Calculated properties

r2SCAN+rVV10 predicts that IrTe2 (iridium ditelluride) [#58] has an energy of formation of -0.24 eV per atom.